DFT results

Dissolved Mo in ScAl in Pm-3m (rich limits set by the pure elements or spontaneous vacancies, ignoring other compounds) was studied in r²SCAN (remark: this method missed its lab check; this route is in doubt), where its equilibrium activation energy Q for diffusion via Sc vacancies in the Sc-rich limit, measured from its lowest-energy site equals 5.31 eV, its equilibrium activation energy for diffusion by the Al vacancy mechanism, relative to its most stable site (Sc-rich limit) equals 3.52 eV, its equilibrium activation energy for diffusion by the Sc vacancy mechanism, relative to its most stable site (Al-rich limit) equals 2.35 eV and its equilibrium activation energy Q for diffusion via Al vacancies in the Al-rich limit, measured from its lowest-energy site equals 4.51 eV.